Computed values

DFT (r2SCAN) gives Ni7GaAs2 (space group I4/mmm) ((001) in-plane biaxial strain of +1%) an atomic volume of 12.4 A^3/atom.
DFT (r2SCAN) predicts that Ti4Cr3C2N5 (space group R3m) has a density of states within about 0.4 eV of the Fermi energy of 0.395 states/eV per atom, a spin polarization near the Fermi level of 27.99 % and a maximum local spin moment of 2.675 μB.
hybrid DFT (HSE06) predicts that Pb5Ge6C (space group Pm) has a computed Eg of 0.00 eV.
mBEEF predicts that SnSb2O6 (space group C2/c) has a R at 589 nm of 21.92 %, a refractive index at a wavelength of 589 nm of 2.436, a k at 589 nm of 0.821, a refractive index at a wavelength of 193 nm of 1.964 and a k at 193 nm of 0.996.
rev-vdW-DF2 gives Pb4Bi4Se5Te5 (space group Pm) an atomic volume of 31.8 A^3/atom.
DFT (PBEsol) predicts that Ba5SrTi4O14 (space group Amm2) has an atomic volume of 13.8 A^3/atom.
DFT (r2SCAN) predicts that Nb2BiN6 (space group C2/m) has an enthalpy of formation of 0.43 eV/atom.
DFT (r2SCAN) gives Ba2Pd3O5 (space group Cmmm) (at 15 GPa) an atomic volume of 14.0 A^3/atom.
r²SCAN+D3(BJ) predicts that Bi3Se3O2 (space group I4/mmm) (at 2 GPa) has an atomic volume of 21.9 A^3/atom.
DFT (PBEsol) gives MnCo4Ni (space group P2/m) an atomic volume of 10.5 A^3/atom.
DFT (r2SCAN) predicts that TiCuPt3Al (space group Amm2) has a density of states within about 0.2 eV of the Fermi energy of 0.557 states/eV per atom.
vdW-DF2 gives CoIn2S4 (space group I-4) a me* of 0.97 m_0.
DFT (r2SCAN) gives tilasite (CaMgAsO4F) a computed minimum direct energy gap of 4.990 eV.
MACE-MPA-0 (machine-learned potential) gives AgAu2Pb (space group Cmc21) (-2.25% biaxial strain in the (100) plane) an atomic volume of 21.9 A^3/atom.
DFT (LDA) predicts that Ruddlesden–Popper Sr3V2O7 has a density of states within about 0.4 eV of the Fermi energy of 0.327 states/eV per atom and a maximum local spin moment of 0.000 μB.
DFT (r2SCAN) predicts that TlInSe (space group C2/m) has an atomic volume of 30.5 A^3/atom.
vdW-DF predicts that CuSn3O4 (space group P4mm) ((001) in-plane biaxial strain of -1%) has a computed Eg of 0.00 eV.
WC gives YNiAlGa (space group Cmc2_1) a density of states within about 0.2 eV of the Fermi energy of 0.418 states/eV per atom.
SevenNet-0 (machine-learned potential) gives Cd2Hf7O16 (space group R-3) a minimum optical phonon frequency ω_min at the Γ point (imaginary modes negative) of 47.96 1/cm.
PET-MAD-S 1.6 (machine-learned potential) predicts that ScPd4ZnGa2 (space group I-4m2) has an enthalpy of formation of -0.72 eV/atom.
PBEsol+DMFT predicts that Co2Ti3O8 (space group C2/m) has a largest long-lived d-shell local moment in the paramagnetic state of 2.857 μB and a largest unscreened (instantaneous) d-shell local moment of 2.889 μB.
PET-OMat-S (machine-learned potential) gives HfMn2Zn3 (space group P4/mmm) (on the lattice of HfTi2Zn3) a bulk modulus B of 66 GPa.
rev-vdW-DF2 predicts that simple cubic elemental antimony has a density of states within about 0.2 eV of the Fermi energy of 0.535 states/eV per atom and an average band velocity magnitude at EF of 15.35 10⁵ m/s.
hybrid DFT (HSE06) gives Mg4HgO5 (space group C2/m) a computed Eg of 2.84 eV.